First-principles data

formula & system & theory & remark & thermochemical onset at 0 K [eV] \\
\hline
gas-phase dissociative ionization e⁻ + In(MeCp)Me2 → In(MeCp)Me + CH3⁺ + 2 e⁻ & - & PBE0-D3(BJ)//ωB97X-D3(BJ) & not checked against measurements & 12.42 \\
reaction CH$_{2}$FCHF(g) + e⁻ → CH$_{2}$FCH⁺(g, rearranged) + F⁻(g) + e⁻ & parent molecule: 1,2-difluoroethyl radical & r2SCAN-D4//ωB97X-D3(BJ) & not checked against measurements & 8.89 \\
gas-phase dissociative ionization e⁻ + TaMeCl → TaCl⁺ + CH3 + 2 e⁻ & - & CCSD(T)//ωB97X-D3(BJ) & not checked against measurements; a ground state's spin is unsure & 10.43 \\
gas-phase dissociative electron attachment e⁻ + Rh(hfac)(CO)2 → Rh(CO)2 + hfac⁻ & hfac: hexafluoroacetylacetonato & r2SCAN-D4//ωB97X-D3(BJ) & not checked against measurements & 0.47 \\
gas-phase DEA channel Te(OH) + e⁻ → Te⁻ + OH & - & CCSD(T)//ωB97X-D3(BJ) & not checked against measurements & 0.73 \\
the gas-phase dissociative electron attachment e⁻ + GeHMeCl → GeMeCl⁻ + H & - & CCSD(T)//ωB97X-D3(BJ) & not checked against measurements & 0.83 \\
the gas-phase dissociative electron attachment e⁻ + MgI(NH2) → Mg(NH2)⁻ + I & - & B2GP-PLYP-D3(BJ)//ωB97X-D3(BJ) & not checked against measurements & 2.53 \\
electron-impact dissociative attachment of CHCl$_{2}$Br gas forming CCl$_{2}$Br and H⁻ & - & ωB97M-V//ωB97X-D3(BJ) & not checked against measurements & 3.19 \\
the gas-phase dissociative electron attachment e⁻ + HNO → NO⁻ + H & - & PBE0-D3(BJ)//ωB97X-D3(BJ) & not checked against measurements & 1.67 \\
the gas-phase dissociative ionization e⁻ + MeN=CH2 → CH3NCH⁺ + H + 2 e⁻ & parent molecule: N-methylmethanimine & PBE0-D3(BJ)//ωB97X-D3(BJ) & - & 10.38 \\
gas-phase electron-impact dissociative ionization Ni(O)H + e⁻ → O⁺ + NiH + 2e⁻ & - & B2GP-PLYP-D3(BJ)//ωB97X-D3(BJ) & not checked against measurements; a ground state's spin is unsure; spin-contaminated & 16.77 \\
gas-phase dissociative ionization e⁻ + Hguan → CH3CHNHC(N(CH3)2)NCH(CH3)2⁺ + CH3 + 2 e⁻ & parent molecule: N,N'-diisopropyl-N'',N''-dimethylguanidine & r2SCAN-D4//ωB97X-D3(BJ) & - & 8.71 \\
F⁻ production by DEA to gas-phase RuF3 with RuF2 as the neutral fragment & - & ωB97M-V//ωB97X-D3(BJ) & not checked against measurements & -0.14 \\
gas-phase ion-pair formation e⁻ + Mo(O)Me → MoO⁺ + CH3⁻ + e⁻ & - & CCSD(T)//ωB97X-D3(BJ) & not checked against measurements; some of this molecule's thresholds have a large triples correction; a ground state's spin is unsure & 10.22 \\
electron-impact dissociative attachment of FeF$_{2}$(CO)$_{2}$ gas forming FeF(CO)$_{2}$ and F⁻ & - & PBE0-D3(BJ)//ωB97X-D3(BJ) & not checked against measurements; a ground state's spin is unsure & 1.12 \\
the gas-phase dissociative ionization e⁻ + HNEt2 → NEt2 + H⁺ + 2 e⁻ & parent molecule: diethylamine & ωB97M-V//ωB97X-D3(BJ) & - & 17.38 \\
gas-phase electron-impact dissociative ionization CrCl$_{3}$ + e⁻ → Cl⁺ + CrCl$_{2}$ + 2e⁻ & - & CCSD(T)//ωB97X-D3(BJ) & not checked against measurements; some of this molecule's thresholds have a large triples correction & 15.83 \\
gas-phase dissociative ionization e⁻ + NiCpH → NiH⁺ + Cp + 2 e⁻ & - & r2SCAN-D4//ωB97X-D3(BJ) & not checked against measurements & 11.62 \\
dissociative (e,2e) ionization of gas-phase Ca(OH)$_{2}$ to OH⁺ and neutral Ca(OH) & - & ωB97M-V//ωB97X-D3(BJ) & not checked against measurements & 17.66 \\
the gas-phase dissociative electron attachment e⁻ + POCl → PCl + O⁻ & - & r2SCAN-D4//ωB97X-D3(BJ) & not checked against measurements & 4.93 \\
the gas-phase dissociative electron attachment e⁻ + ZrOF → ZrO + F⁻ & - & CCSD(T)//ωB97X-D3(BJ) & not checked against measurements; a ground state's spin is unsure & 2.91 \\
gas-phase dissociative electron attachment e⁻ + HfCl2(NMe2)2 → HfCl(NMe2)2⁻ + Cl & - & B2GP-PLYP-D3(BJ)//ωB97X-D3(BJ) & not checked against measurements & 5.05 \\
gas-phase dissociative electron attachment e⁻ + ZnMe(OiPr) → Zn(OiPr) + CH3⁻ & - & r2SCAN-D4//ωB97X-D3(BJ) & not checked against measurements & 3.12 \\
gas-phase ion-pair formation e⁻ + SiHMe(OEt)2 → SiMe(OEt)2⁺ + H⁻ + e⁻ & - & CCSD(T)//ωB97X-D3(BJ) & not checked against measurements & 9.11 \\